DFT results

Within r²SCAN with semicore states, an In atom (bonded to 5 O at 2.05 to 2.56 Å) in amorphous In-Ga oxide (In:Ga = 1:1) (defect-free, quenched sample 5) (remark: such values missed their lab check, which had only other elements; a learned potential made the glass) is found to have a C_Q(¹¹⁵In) of -217 MHz.